First-principles data

compound & system & theory & remark & result \\
\hline
SiH3(NiPr2) adsorbed on amorphous SiO2 with 4.1 OH per nm² & coverage 0.69 per nm², reacted: split into SiC6H16N (on O) and H (on Si), 1 Si-H bond opened & ωB97M-V//r2SCAN+rVV10 & the same calculation in r2SCAN+rVV10 missed its lab check; one small patch, and a learned potential made the glass; the surface is metastable, as it has a lower form; other products may be lower & reaction energy for chemisorption from the gas, with reaction at the surface (negative = exothermic) -1.69 eV \\
a-InGaZnO4 (low density, 4.75 g/cc) & Ga atom (bonded to 4 O; 3.86 Å from the defect) at interstitial H (charge +1; as a hydroxyl; nearest metals In at 2.8 Å, In at 2.8 Å, Ga at 2.8 Å, In at 2.9 Å and Ga at 2.9 Å) & r2SCAN meta-GGA & such values missed their lab check; a learned potential made the glass; the sign means little, as η is near 1 & ⁷¹Ga C_Q 16.7 MHz; quadrupolar asymmetry 0.90 \\